Simulation summary

Q: What does DFT-LDA give for a 2D slab of SnGeBi4S8 (space group C2/m) (1L)?
A: The computed band gap E_g is 0.6 eV.

Q: What does PET-MAD-S 1.6 (machine-learned potential) give for PdTiSi2 (space group Pmn2_1)?
A: The volume is 14 A^3/atom.

Task: estimate the r2SCAN meta-GGA result for Al2Mo3Ti3C4 (space group P3m1).
Answer: heat of formation -0.7 eV atom⁻¹

Task: estimate the PET-MAD-S 1.6 (machine-learned potential) result for Pt2GeSi (space group P2_1/m).
Answer: G_Hill 48.65 GPa and aggregate Young's modulus Y (VRH) 131.8 GPa